formula & system & theory & remark & ¹⁷O hyperfine coupling (A$_{xx}$ + A$_{yy}$ + A$_{zz}$)/3 [MHz] & ¹⁷O dipolar hyperfine coupling T (A∥ = a$_{iso}$ + 2T) [MHz] & quadrupolar coupling constant χ of oxygen-17 [MHz] & η & net unpaired spin inside the atomic Voronoi polyhedron [electrons] & PAW-sphere s spin population of the atom [electrons] \\
\hline
monoclinic HfO$_2$ & Nb substituting for Hf complexed with N substituting for O, charge +1, spin 1/2, on the O site with 3 Hf at a mean 2.08 Å, about C1 symmetry, nucleus: O with 3 Hf at 2.17 to 2.27 Å and 1 Nb at 2.20 Å, 2.85 Å from the atom with the most spin & HSE06 hybrid DFT & this charge is never the stable one & -7.88 & -3.87 & -1.70 & 0.55 & 0.022 & 0.001 \\